Calculated properties

a mean-field microkinetic model on optB88-vdW//rev-vdW-DF2 (worse than guessing on published processes) gives thermal ALD of TiSi2 on Si/Ti-terminated C54-TiSi2(131) (axes a < b < c) from Ti(N(CH3)2)2Cl2, then Si2Cl6, then H2 (doses: 10 Pa for 2 s then 100 Pa for 10 s then 100 Pa for 10 s, with 5 s purges) (remark: this model missed its lab check; growth from the precursor alone may be false; the model has no sink for the precursor's carbon, so any that stays limits growth; saturation is unsure, as dense layers rebuild the surface; no growth of TiSi2, with solid TiN favoured; that may be false, as this functional puts deposition too far uphill) a net areal density of Si atoms added per cycle at 200 °C of -0.0057 atoms/nm², a net areal density of Ti atoms added per cycle at 200 °C of 0.00 atoms/nm², a net areal density of Si atoms added per cycle at 300 °C of 0.019 atoms/nm², a net areal density of Ti atoms added per cycle at 300 °C of 0.029 atoms/nm², a net areal density of Si atoms added per cycle at 400 °C of 0.00 atoms/nm² and a net areal density of Ti atoms added per cycle at 400 °C of 0.00 atoms/nm².